DFT results

orthorhombic LaO₃Y (Pnma, No. 62), (100) slab, 9.1-Å-thick slab; HISS; ionization potential: 6.59 eV
TiCu2Al (Fm-3m), Co substituting for Al, 1 in 8; TM (remark: doubtful: it includes the strain energy of another functional's geometry); substitution energy: 1.14 eV
In₂IrZn (P6₃/mmc, No. 194); GGA-PBEsol; density of states within about 0.2 eV of the Fermi level: 0.224 states/eV per atom; shear modulus (Hill average): 43.63 GPa; Young's modulus (Hill average): 117.6 GPa; elastic constant C11: 195.6 GPa; elastic constant C12: 130.4 GPa; elastic constant C13: 70.49 GPa
PdAu4Ag4 (I4/mmm), (001) surface, 8.0 Å film; PET-MAD-S 1.6 (machine-learned potential); surface energy: 1.15 J/m2
Ba₂CaO₁₂PbTi₄ (Fmm2, No. 42); GGA-PBEsol (remark: doubtful); hole mass (harmonic mean over directions): 1.400 m_e
AlInPSb (P3m1, No. 156), bismuth on the antimony site, 11.1% Bi doping; r²SCAN+rVV10; density of states within about 0.4 eV of the Fermi level: 0.075 states/eV per atom
AuI₄K (P2₁/c, No. 14), (001) slab, 13.5-Å-thick slab; GGA-PBEsol; ionization potential: 5.49 eV
Co₄Ni₈Pt (C2/m, No. 12), (100) slab, 7.8-Å-thick slab; r²SCAN; magnetic moment: 1.11 μB/atom
La₂NiO₆Zn (C2/m, No. 12), neutral hydrogen interstitial, 40-atom cell, chemical potentials of the pure elements; r²SCAN+rVV10; formation energy: 0.29 eV
O₆ScSr₂Zr (P2₁/c, No. 14), neutral strontium antisite on the scandium site, 40-atom cell, chemical potentials of the pure elements; PET-MAD-S 1.6 (machine-learned potential); formation energy: 5.23 eV
Co₂NiRb₂S₄ (Fmmm, No. 69), (110) slab, 9.8-Å-thick slab; r²SCAN+rVV10; ionization potential: 3.66 eV
BaCaSn, (001)-oriented slab, around 10 angstroms thick, outermost barium swapped out for strontium; GGA-PBEsol; ionization potential: 2.73 eV
SnGe3 (I-42d), (110) surface, 6.3 Å film, hydrogen-capped; GGA-PBEsol; electron affinity: 3.59 eV
AlInN₄Sc₂ (P4/mmm, No. 123), (110) slab, 4.4-Å-thick slab; r²SCAN; ionization potential: 3.94 eV
Bi₂CsF₇ (Cmmm, No. 65), (100) slab, 7.3-Å-thick slab; GGA-PBEsol; surface energy: 0.25 J/m2
BGaIn₂P₄ (Pmm2, No. 25); GGA-PBEsol; formation energy: -0.10 eV/atom
Na2CdPbO4 (P2/m), neutral Na vacancy (site 1 of 2), 32-atom cell; r²SCAN+rVV10; net spin moment of the cell: 1 μB; largest spin moment on one atom: 0.145 μB
LaNi3Cu2 (P6/mmm), Mn substituting for Cu, 1 in 12; r²SCAN; density of states within about 0.4 eV of the Fermi level: 0.635 states/eV per atom; spin polarisation near the Fermi level: -13.79 %; net spin moment of the cell: 5.321 μB; largest spin moment on one atom: 3.714 μB
La3Pt4Zn4 (C2/m), neutral La vacancy (12-fold site), 33-atom cell, from the pure elements; GGA-PBEsol; formation energy: 3.34 eV
cubic TeZn, arsenic on the zinc site, 1 out of 27; HSE; calculated widest gap near the Fermi level: 1.237 eV; largest spin moment on one atom: 0.225 μB [observed: undoped TeZn (cubic, F-43m): band gap = 2.25 eV (300 K)]
Co2Se3, (0001) film, about 10 Å thick; PBEsol+DMFT; largest lasting moment of a d shell in the paramagnet: 0.733 μB; largest instantaneous moment of a d shell: 1.573 μB; mass enhancement of the quasiparticles: 1.553
B₂Fe₂Pt (P4/mbm, No. 127); PBEsol+DMFT; largest lasting moment of a d shell in the paramagnet: 1.333 μB; largest instantaneous moment of a d shell: 2.147 μB; mass enhancement of the quasiparticles: 2.893
TaAg3Pt5 (Imm2); GGA-PBEsol; density: 17.47 g/cm³; mean distance to the nearest neighbour: 2.728 Å; lattice constant a: 4.011 Å; lattice constant b: 8.340 Å; lattice constant c: 8.408 Å; mean distance from Pt to its 12 nearest neighbours: 2.811 Å
Ag₈Rh (I4/mmm, No. 139), (001) slab, 8.1-Å-thick slab; GGA-PBEsol (remark: doubtful); density of states within about 0.2 eV of the Fermi level: 0.331 states/eV per atom